Simulation summary

N substituting for S in Na2BeS2 (C2/c) (1 in 12) was studied in HSE06, where its calculated largest energy gap near the Fermi level equals 2.326 eV, its calculated electronic gap between occupied and empty levels equals 2.326 eV, its total magnetization of the cell equals 1 μB and its highest spin magnetic moment among all atomic sites equals 0.534 μB.